Computed values

Task: estimate the HSE06 on r2SCAN geometries result for SnO2 (P42/mnm) with Cl on 3.12% of the O sites (1.7×10²¹ cm⁻³) (periodic array of neutral dopants, at the undoped r2SCAN lattice, site symmetry mm2, no spin-orbit coupling) (remark: not checked against measurements; another form is close in energy, and other methods may prefer it).
Answer: band velocity at the Fermi surface normalized to the undoped band's (corrected for the dopant array's band folding) 1, unfolded spectral weight at the Fermi level 96 %, relative Cl weight in the band's Fermi-surface states 1.9 % and contribution of the replaced host atom to the band at the Fermi surface before doping 1.5 %

Q: What does HSE06 hybrid DFT give for an O vacancy near the interface of the (001) face of monoclinic HfO2 on amorphous SiO2 (0.5 Å into the monoclinic HfO2 from interface 2, at a site bonded to 2 Hf + 1 Si) (remark: one site in one model; this method missed its lab check)?
A: The (0/-1) charge transition level above the VBM of monoclinic HfO2 is 5.19 eV, the (0/-1) charge transition level below the CBM of monoclinic HfO2 is 0.49 eV, the Et − Ev (0/-1), a-SiO2 is 5.80 eV and the trap depth below the conduction band of amorphous SiO2, 0/-1 transition is 1.67 eV.

Task: estimate the BEEF-vdW on rev-vdW-DF2 geometries result for an ordered monolayer of the phosphonic acid C4H11O3P (R-PO(OH)2 → RPO3* + H2, R = butyl) on clean Ru(0001) (3.97 molecules per nm², 1 per cell) (remark: not checked against measurements).
Answer: per-molecule reaction energy ΔEr (from the uncoated surface and gaseous reactant, ΔEr < 0 favorable) -1.69 eV and work function of the surface without the monolayer 5.23 eV

Task: estimate the HSE06 hybrid DFT result for interstitial H in diamond cubic Si (space group Fd-3m) (charge 0, spin 1/2, about D3d symmetry, nucleus: Si with 4 Si at 2.35 to 2.36 Å, 4.46 Å from the atom with the most spin, mean of 6 alike) (remark: this charge is never the stable one; probably depends on the cell's size; the isotropic part lacks core polarization).
Answer: isotropic part of the ²⁹Si hyperfine tensor -8.17 MHz and silicon-29 dipolar hyperfine coupling constant (A∥ − A_iso)/2 -0.24 MHz

Q: What does r2SCAN+rVV10 give for a loss peak (mostly the O-H stretch of hydrogen-bonded OH bonded to Si) in the infrared difference spectrum (after less before, reacting groups only, field normal to the surface, 20 cm-1 line width) of the step O-H* + O-SiH3* → (O)2SiH2* + H2 (earlier: SiH3(NiPr2) binds at O-H and loses NiPr2 as HNiPr2) on SiO2 (amorphous, surface OH: 4.1 nm⁻²) (1.5 nm² cell) (remark: not checked against measurements; one small patch, and a learned potential made the glass; the product may have lower forms)?
A: The decrease in IR intensity per cell (single-line equivalent, matched by peak height) is 16 km/mol.

Task: estimate the DFT (PBEsol) result for Mg3Pd (space group P6_3cm) (r2SCAN structure).
Answer: ρ₀λ product along a (constant mean free path approximation) 12.6 ×10⁻¹⁶ Ω m², product of bulk resistivity and electron mean free path for current along c, with constant mean free path 11.3 ×10⁻¹⁶ Ω m² and ρ×λ figure of merit (constant mean free path, from the isotropic average of the conductivity tensor) 12.2 ×10⁻¹⁶ Ω m²

Task: estimate the HSE06 on r2SCAN+rVV10 geometries result for yttrium and fluorine co-doped monoclinic Hf0.5Zr0.5O2 (P21/c) with cation-site and anion-site dopant fractions of 6.25% and 3.12% respectively (stress-free, one quasi-random Hf15Zr15Y2O62F2 cell) (remark: not checked against measurements).
Answer: ΔE relative to the polar Pca2_1 phase -58.7 meV per formula unit

Q: What does rev-vdW-DF2//r2SCAN+rVV10 give for the reaction Zr(acac)* + 3 F* → Zr vacancy + ZrF3(acac)(g) at a top Zr atom (originally bonded to 6 F) on (100) surface of β-ZrF4 (1.54 nm² cell) (remark: not checked against measurements)?
A: The E_des of the etch product is 3.32 eV.

Q: What does PBEsol + non-self-consistent spin-orbit coupling on rescaled r2SCAN geometries give for a freestanding (010) thin film (t = 0.72 nm) of PtSi (space group Pnma) (4 atomic layers, 300 K, current along [100]) (remark: not checked against measurements)?
A: The ballistic conductance per width G/W at -0.2 eV relative to the Fermi level is 4.34 G₀/nm, the ballistic conductance per width G/W at -0.1 eV relative to the Fermi level is 4.88 G₀/nm, the ballistic conductance per width G/W at +0.1 eV relative to the Fermi level is 4.13 G₀/nm and the ballistic conductance per width G/W at +0.2 eV relative to the Fermi level is 3.99 G₀/nm.

Q: What does r2SCAN+rVV10//rev-vdW-DF2 give for the decomposition of adsorbed MoI to Mo and I adatoms on the Si-terminated (10-11) face of hexagonal-phase MoSi2 (remark: the same calculation in rev-vdW-DF2 missed its lab check; the surface itself rearranges; the saddle is mainly another motion than the bond's breaking)?
A: The energy barrier for the surface reaction from the adsorbed initial state is 1.10 eV.

Task: estimate the CCSD(T)//PBE0-D3(BJ) result for the gas-phase reaction Al(tBu)3 + HF → Al(tBu)2F + isobutane (remark: not checked against measurements; the reactants first form a complex; the barrier from the reactants' complex may be much higher).
Answer: apparent enthalpy barrier of the single step at 298 K, relative to infinitely separated reactants -23.3 kJ/mol

Q: What does B2GP-PLYP-D3(BJ)//ωB97X-D3(BJ) give for the Ti(SH)2 + SH dissociation channel of the isolated Ti(SH)3 molecule (remark: not checked against measurements)?
A: The BDE(0 K) is 3.44 eV.

Q: What does DLPNO-CCSD(T)/CBS//B3LYP-D4 plus ωB97M-V/SMD solvation give for Hf–N bond cleavage in Hf(OH)3-NH2 (a cluster model of an oxidized hafnium nitride surface) by HF in aqueous solution (3 further explicit waters, etchant at 1 mol/L, a path on which the metal first binds the new group) (remark: this method missed its lab check; the metal has fewer neighbors than in many solids, so may react far more easily than its film; the metal may hold too few waters; ωB97M-V's barriers on metals are below measured ones)?
A: The Gibbs free energy of activation ΔG‡ at 25 °C for the greatest climb from the reactants or any previously reached minimum is 59.7 kJ/mol and the log10 of the reaction rate per bond in 1/s from the Eyring equation at 25 °C with 1 M etchant is 2.3.

Q: What does HSE06 on r2SCAN geometries give for an O atom (bonded to 1 In and 3 Ga at 1.85 to 2.17 Å) in amorphous InGaZnO4 (defect-free, quenched sample 5) (remark: such values missed their lab check; a learned potential made the glass; the sign means little, as η is near 1)?
A: The C_Q (e²qQ/h) of ¹⁷O is -3.03 MHz.

Task: estimate the scalar-relativistic Hartree-Fock result for the Cu–Ta pair (neutral atoms, isolated) (lowest electronic state found, spin-unrestricted) (remark: unlike r2SCAN's).
Answer: number of excess majority-spin electrons at a distance of 0.35 Å 4, number of excess majority-spin electrons at a distance of 1.1 Å 6, number of excess majority-spin electrons at a distance of 1.2 Å 6, number of excess majority-spin electrons at a distance of 1.3 Å 6 and number of excess majority-spin electrons at a distance of 1.4 Å 6

Task: estimate the DFT-LDA result for a 3-layer stack of H-MoTe2 in AbA BcB AbA stacking (sites lettered from the bottom, anions in capitals) (remark: not checked against measurements; the LDA lacks long-range dispersion).
Answer: interlayer E_bind (per interface) 13.65 meV Å⁻²